Simulation summary

## stumpflite (PtSb)
r²SCAN-L results
theoretical density: 12.28 g/cm3
density of states at the Fermi energy: 0.49 per eV per atom

## Rh2SbTe3 (Pc)
r2SCAN meta-GGA results
theoretical density: 8.69 g/cm3
ΔE vs. competing phases: 23 meV/atom
cohesive energy of the solid: 3.86 eV/atom
density of states at the Fermi energy: 0.55 per eV per atom

## CrCs2F6K (Fm-3m)
r²SCAN+U results
theoretical density: 4.30 g/cm3
ΔE vs. competing phases: -45 meV/atom

## AuBMn (Cmcm)
r2SCAN meta-GGA results
theoretical density: 12.01 g/cm3
ΔE vs. competing phases: 102 meV/atom
cohesive energy of the solid: 4.50 eV/atom
density of states at the Fermi energy: 0.24 per eV per atom